Computed values

Si2CGe (space group No. 156), (11-20)-oriented surface, 3.5 Å thick by GGA-PBE → surface energy γ 0.31 J m-2
body-centered cubic K, (001)-oriented surface, 13.0 Å thick by WC (remark: doubtful: it includes the strain energy of another functional's geometry) → surface energy γ 0.12 J m-2 [expt.: K (bcc, Im-3m): mean surface energy 0.149 J/m²]
CaKCO3F (space group No. 187), (11-20)-oriented surface, 7.6 Å thick by PBE+D3(BJ) → surface energy γ 0.70 J m-2
CdAs (space group No. 61), (010)-oriented surface, 3.9 Å thick by PET-OMat-S (machine-learned potential) → surface energy γ 0.32 J m-2
FeTeS (space group No. 31), (100)-oriented surface, 5.4 Å thick by LDA+U (remark: doubtful: it includes the strain energy of another functional's geometry) → surface energy γ 1.40 J m-2
RuMoP (space group No. 189), (10-10)-oriented surface, 15.7 Å thick by PET-OMat-S (machine-learned potential) → surface energy γ 2.49 J m-2
Ru3Ta2Ti (space group No. 123), (101)-oriented surface, 11.6 Å thick by GGA-PBEsol → surface energy γ 2.93 J m-2
FeSi-type RuSi (space group No. 198), (001)-oriented surface, 4.7 Å thick by LDA (remark: doubtful: it includes the strain energy of another functional's geometry) → surface energy γ 2.41 J m-2
Ga2NbScSb2 (space group No. 38), (010)-oriented surface, 5.9 Å thick by MACE-MPA-0 (machine-learned potential) → surface energy γ 1.00 J m-2
hexagonal NiTe, (10-10)-oriented surface, 6.9 Å thick by WC → surface energy γ 0.73 J m-2
NiCoSi2 (space group No. 31), (010)-oriented surface, 15.4 Å thick by GGA-PBEsol (remark: doubtful: it includes the strain energy of another functional's geometry) → surface energy γ 2.95 J m-2
InAgAu3 (space group No. 156), (11-20)-oriented surface, 4.6 Å thick by GGA-PBE → surface energy γ 0.64 J m-2